First-principles data

rev-vdW-DF2 predicts that the band of the antisymmetric N-H stretch of weakly hydrogen-bonded NH2 bonded to Si (one mode per cell) at the reacting site after the step N-H* + HfCl4 → N-HfCl3* + HCl on β-Si3N4(10-10) with 4.5 NH2 and 4.5 NH per nm² (1.3 nm² cell) (remark: such values missed their lab check in r2SCAN+rVV10; the product may have lower forms) has a harmonic vibrational frequency of 3398 1/cm. PBEsol predicts that the band of the Si-O stretch of OH bonded to Si (the lower in wavenumber of 2 such; one mode per cell) at the reacting site after the step Mg-O-H* + Hf(NMe2)4 → Mg-O-Hf(NMe2)3* + HNMe2 (earlier: MgCp2 binds at O-H and loses Cp as CpH, then H2O replaces the grafted group's Cp with OH, releasing CpH) on α-cristobalite SiO2(101) with 4.9 single silanols per nm² (1.6 nm² cell) (remark: such values missed their lab check in r2SCAN+rVV10; the product may have lower forms) has a harmonic vibrational frequency of 898 1/cm.